First-principles data

An O atom (bonded to 1 In, 1 Ga and 1 Zn at 1.86 to 2.09 Å) in low-density amorphous InGaZnO$_4$ (4.75 g/cm³) (defect-free, quenched sample 5) was studied in r2SCAN meta-GGA (remark: such values missed their lab check; a learned potential made the glass), where its ¹⁷O quadrupole coupling C_Q (eQV_zz/h) equals 5.48 MHz and its quadrupole asymmetry parameter η equals 0.09.